Simulation summary

TaTe$_{4}$ (tantalum tetratelluride) (space group P4/mcc) by HSE06 + spin-orbit coupling -> intrinsic charge-carrier density (n$_{i}$, 300 K) 1.2e+21 cm⁻³, intrinsic charge-carrier density (n$_{i}$, 600 K) 1.2e+21 cm⁻³, intrinsic charge-carrier density (n$_{i}$, 900 K) 1.3e+21 cm⁻³